First-principles data

Crystal, Symmetry, Functional, Unscreened plasma energy of free electrons [eV], Lowest plasmon [eV], Plasmonic quality −ε1/ε2 at 633 nm, Sunlight absorbed by an opaque piece [%], Daylight through a 10 nm film [%], Mean interband ε2 from 800 to 2500 nm
cubic LaMgAuIn, "F-43m, cubic", DFT (r2SCAN), 5.16, 11.93, 0.74, 36, 32, 32